DFT-HSE06 run on InAl5As5Sb (Cm), neutral V_As (site 1 of 5), 36 atoms per supercell finished: calculated largest energy gap near the Fermi level = 0.509 eV, calculated energy of the lowest unoccupied state relative to the highest occupied state = 0.000 eV